{"formula": "Sn3P4", "sg": "P-43m", "case": "+1.6% biaxial strain in the (111) plane", "xc": "mBJ", "onset of strong absorption (10 per μm) [eV]": 1.852, "reflectance at 589 nm [%]": 38.53, "refractive index at 589 nm": 4.090, "extinction coefficient at 589 nm": 0.840, "refractive index at 193 nm": 1.222, "extinction coefficient at 193 nm": 2.506}
{"formula": "Zn3InAlSe6", "sg": "R3", "case": "+3% biaxial strain in the (0001) plane", "xc": "HSE06 hybrid DFT", "onset of strong absorption (10 per μm) [eV]": 3.586, "reflectance at 589 nm [%]": 19.18, "refractive index at 589 nm": 2.558, "extinction coefficient at 589 nm": 0.003, "refractive index at 193 nm": 2.296, "extinction coefficient at 193 nm": 1.527}
{"formula": "PbSe", "sg": "I-43m", "xc": "r2SCAN meta-GGA", "onset of strong absorption (10 per μm) [eV]": 2.630, "refractive index at 193 nm": 0.704, "extinction coefficient at 193 nm": 1.804, "expt.": "PbSe (Fm-3m): refractive index = 4.6 (at 3000 nm)"}
{"formula": "Cu2InBSe4", "sg": "No. 39", "xc": "HSE06 hybrid DFT", "onset of strong absorption (10 per μm) [eV]": 2.135, "reflectance at 589 nm [%]": 32.74, "refractive index at 589 nm": 3.621, "extinction coefficient at 589 nm": 0.424, "refractive index at 193 nm": 2.300, "extinction coefficient at 193 nm": 1.687}
{"formula": "chalcopyrite CdGeP2", "sg": "I-42d", "xc": "DFT (PBEsol)", "onset of strong absorption (10 per μm) [eV]": 1.742, "reflectance at 589 nm [%]": 43.93, "refractive index at 589 nm": 4.309, "extinction coefficient at 589 nm": 1.598, "refractive index at 193 nm": 1.373, "extinction coefficient at 193 nm": 2.522, "expt.": "refractive index = 3.15 (chalcopyrite, at 10600 nm)"}
{"formula": "Ga2AlB2N5", "sg": "No. 44", "case": "+5.4% shear strain between [010] and [001]", "xc": "DFT (PBEsol)", "onset of strong absorption (10 per μm) [eV]": 4.366, "reflectance at 589 nm [%]": 17.24, "refractive index at 589 nm": 2.420, "extinction coefficient at 589 nm": 0.000, "refractive index at 193 nm": 3.009, "extinction coefficient at 193 nm": 0.844}
{"formula": "Cu2InGaS4", "sg": "No. 121", "xc": "r2SCAN meta-GGA", "onset of strong absorption (10 per μm) [eV]": 2.108, "reflectance at 589 nm [%]": 25.39, "refractive index at 589 nm": 2.948, "extinction coefficient at 589 nm": 0.466, "refractive index at 193 nm": 2.304, "extinction coefficient at 193 nm": 1.686}
{"formula": "Lu3FeO6", "sg": "No. 36", "xc": "LC-ωPBE", "onset of strong absorption (10 per μm) [eV]": 10.03, "reflectance at 589 nm [%]": 7.055, "refractive index at 589 nm": 1.723, "extinction coefficient at 589 nm": 0.000, "refractive index at 193 nm": 1.820, "extinction coefficient at 193 nm": 0.000}
{"formula": "MgHgGe2P4", "sg": "No. 82", "case": "-2.4% uniaxial strain along [001]", "xc": "DFT (PBEsol)", "onset of strong absorption (10 per μm) [eV]": 1.784, "reflectance at 589 nm [%]": 44.36, "refractive index at 589 nm": 4.599, "extinction coefficient at 589 nm": 1.310, "refractive index at 193 nm": 1.419, "extinction coefficient at 193 nm": 2.347}
{"formula": "NaCaAs", "sg": "F-43m", "case": "on the lattice of NaCaP", "xc": "r2SCAN meta-GGA", "onset of strong absorption (10 per μm) [eV]": 2.508, "reflectance at 589 nm [%]": 24.04, "refractive index at 589 nm": 2.924, "extinction coefficient at 589 nm": 0.006, "refractive index at 193 nm": 1.050, "extinction coefficient at 193 nm": 1.822}
{"formula": "TlCuSe", "sg": "No. 194", "case": "on the lattice of KCuSe", "xc": "r2SCAN meta-GGA", "onset of strong absorption (10 per μm) [eV]": 1.801, "reflectance at 589 nm [%]": 39.61, "refractive index at 589 nm": 4.215, "extinction coefficient at 589 nm": 0.848, "refractive index at 193 nm": 1.411, "extinction coefficient at 193 nm": 1.896}
{"formula": "La2PbHfO6", "sg": "No. 146", "xc": "HSE06 hybrid DFT", "onset of strong absorption (10 per μm) [eV]": 4.415, "reflectance at 589 nm [%]": 12.52, "refractive index at 589 nm": 2.095, "extinction coefficient at 589 nm": 0.000, "refractive index at 193 nm": 2.462, "extinction coefficient at 193 nm": 0.704}
{"formula": "chalcopyrite CuGaSe2", "case": "+1.6% biaxial strain in the (110) plane", "xc": "HSE06 hybrid DFT", "onset of strong absorption (10 per μm) [eV]": 2.647, "reflectance at 589 nm [%]": 24.27, "refractive index at 589 nm": 2.931, "extinction coefficient at 589 nm": 0.164, "refractive index at 193 nm": 2.381, "extinction coefficient at 193 nm": 1.679, "expt.": "unstrained CuGaSe2 (I-42d): refractive index = 2.74 (single crystal, at 2480 nm, at 0.5 eV)"}
{"formula": "Sr2OTe", "sg": "No. 129", "case": "at 4 GPa", "xc": "GW (G0W0 from PBEsol)", "onset of strong absorption (10 per μm) [eV]": 4.130, "reflectance at 589 nm [%]": 14.80, "refractive index at 589 nm": 2.251, "extinction coefficient at 589 nm": 0.000, "refractive index at 193 nm": 2.368, "extinction coefficient at 193 nm": 1.279}
{"formula": "In4Ga3AlSb8", "sg": "P-4m2", "xc": "r2SCAN0", "onset of strong absorption (10 per μm) [eV]": 2.277, "reflectance at 589 nm [%]": 35.61, "refractive index at 589 nm": 3.933, "extinction coefficient at 193 nm": 2.757}
{"formula": "Cs3GaF6", "sg": "No. 139", "xc": "r2SCAN meta-GGA", "onset of strong absorption (10 per μm) [eV]": 7.819, "reflectance at 589 nm [%]": 4.355, "refractive index at 589 nm": 1.528, "extinction coefficient at 589 nm": 0.000, "refractive index at 193 nm": 1.694, "extinction coefficient at 193 nm": 0.000}
{"formula": "TiSn4C5", "sg": "No. 156", "xc": "HSE06 hybrid DFT", "onset of strong absorption (10 per μm) [eV]": 2.888, "reflectance at 589 nm [%]": 28.71, "refractive index at 589 nm": 3.309, "extinction coefficient at 589 nm": 0.000, "refractive index at 193 nm": 2.458, "extinction coefficient at 193 nm": 2.329}
{"formula": "La2FeCoO6", "sg": "R-3", "xc": "SOGGA", "onset of strong absorption (10 per μm) [eV]": 0.645, "reflectance at 589 nm [%]": 23.02, "refractive index at 589 nm": 1.993, "extinction coefficient at 589 nm": 1.183, "refractive index at 193 nm": 2.231, "extinction coefficient at 193 nm": 1.456}
{"formula": "Y2S2Te", "sg": "No. 139", "case": "on the lattice of Bi2S2Te", "xc": "HSE06 hybrid DFT", "onset of strong absorption (10 per μm) [eV]": 2.429, "reflectance at 589 nm [%]": 28.73, "refractive index at 589 nm": 3.250, "extinction coefficient at 589 nm": 0.421, "refractive index at 193 nm": 1.601, "extinction coefficient at 193 nm": 1.445}
{"formula": "Ti4Co3IrP4", "sg": "P-43m", "case": "on the lattice of Ti4Co3IrAs4", "xc": "DFT (PBEsol)", "onset of strong absorption (10 per μm) [eV]": 1.918, "reflectance at 589 nm [%]": 57.64, "refractive index at 589 nm": 6.866, "refractive index at 193 nm": 1.701, "extinction coefficient at 193 nm": 2.173}
{"formula": "WTeO6", "sg": "R-3", "xc": "evGW0@r2SCAN", "onset of strong absorption (10 per μm) [eV]": 4.523, "reflectance at 589 nm [%]": 14.82, "refractive index at 589 nm": 2.252, "extinction coefficient at 589 nm": 0.000, "refractive index at 193 nm": 1.554, "extinction coefficient at 193 nm": 1.622}
{"formula": "Al3AsS3", "sg": "No. 8", "xc": "GW (G0W0 from r2SCAN)", "onset of strong absorption (10 per μm) [eV]": 4.861, "reflectance at 589 nm [%]": 15.80, "refractive index at 589 nm": 2.319, "extinction coefficient at 589 nm": 0.000, "refractive index at 193 nm": 3.276, "extinction coefficient at 193 nm": 1.459}
{"formula": "HfO2", "sg": "No. 205", "case": "on the lattice of PtO2", "xc": "HSE06 hybrid DFT", "onset of strong absorption (10 per μm) [eV]": 6.893, "reflectance at 589 nm [%]": 12.85, "refractive index at 589 nm": 2.118, "extinction coefficient at 589 nm": 0.000, "refractive index at 193 nm": 2.704, "extinction coefficient at 193 nm": 0.000, "expt.": "unstrained HfO2 (phase not stated): refractive index = 1.95 (infrared)"}
{"formula": "C5N4", "sg": "R3c", "case": "+2% biaxial strain in the (11-20) plane", "xc": "r2SCAN+D3(BJ)", "onset of strong absorption (10 per μm) [eV]": 6.469, "reflectance at 589 nm [%]": 7.307, "refractive index at 589 nm": 1.741, "extinction coefficient at 589 nm": 0.000, "refractive index at 193 nm": 2.608, "extinction coefficient at 193 nm": 0.122}
{"formula": "PtTl2F6", "sg": "P-3m1", "case": "+3% uniaxial strain along [1-100], other dimensions held", "xc": "DFT (PBEsol)", "onset of strong absorption (10 per μm) [eV]": 3.800, "reflectance at 589 nm [%]": 12.90, "refractive index at 589 nm": 2.121, "extinction coefficient at 589 nm": 0.002, "refractive index at 193 nm": 2.714, "extinction coefficient at 193 nm": 1.150}
{"formula": "InGa4AlN6", "sg": "P3", "case": "-0.5% uniaxial strain along [0001]", "xc": "r2SCAN meta-GGA", "onset of strong absorption (10 per μm) [eV]": 3.787, "reflectance at 589 nm [%]": 18.16, "refractive index at 589 nm": 2.486, "extinction coefficient at 589 nm": 0.003, "refractive index at 193 nm": 2.716, "extinction coefficient at 193 nm": 1.114}
{"formula": "TaReTe4", "sg": "Pmma", "xc": "HSE06 hybrid DFT", "onset of strong absorption (10 per μm) [eV]": 1.323, "reflectance at 589 nm [%]": 42.17, "refractive index at 589 nm": 4.441, "extinction coefficient at 589 nm": 1.056, "refractive index at 193 nm": 1.534, "extinction coefficient at 193 nm": 2.385}
{"formula": "Ca2OsBiO6", "sg": "No. 148", "case": "-2% biaxial strain in the (0001) plane", "xc": "r2SCAN meta-GGA", "onset of strong absorption (10 per μm) [eV]": 1.827, "reflectance at 589 nm [%]": 22.46, "refractive index at 589 nm": 2.615, "extinction coefficient at 589 nm": 0.648, "refractive index at 193 nm": 1.871, "extinction coefficient at 193 nm": 1.207}
{"formula": "InGaB2As4", "sg": "Cm", "case": "at 5 GPa", "xc": "r2SCAN meta-GGA", "onset of strong absorption (10 per μm) [eV]": 2.416, "reflectance at 589 nm [%]": 35.22, "refractive index at 589 nm": 3.907, "extinction coefficient at 589 nm": 0.211, "refractive index at 193 nm": 1.699, "extinction coefficient at 193 nm": 2.973}
{"formula": "cubic inverse perovskite Ca3GeO", "xc": "r2SCAN meta-GGA", "onset of strong absorption (10 per μm) [eV]": 1.120, "reflectance at 589 nm [%]": 34.75, "refractive index at 589 nm": 3.314, "extinction coefficient at 589 nm": 1.306, "refractive index at 193 nm": 1.113, "extinction coefficient at 193 nm": 1.433}
{"formula": "SrGe3Te4", "sg": "No. 6", "case": "on the lattice of BaGe3Te4", "xc": "revTPSS", "onset of strong absorption (10 per μm) [eV]": 1.129, "reflectance at 589 nm [%]": 46.34, "refractive index at 589 nm": 4.272, "extinction coefficient at 589 nm": 2.013, "refractive index at 193 nm": 1.101, "extinction coefficient at 193 nm": 1.906}
{"formula": "K4NaLiB2P4", "sg": "No. 8", "case": "at 3 GPa", "xc": "SCAN", "onset of strong absorption (10 per μm) [eV]": 2.654, "reflectance at 589 nm [%]": 21.03, "refractive index at 589 nm": 2.694, "extinction coefficient at 589 nm": 0.000, "refractive index at 193 nm": 1.822, "extinction coefficient at 193 nm": 1.207}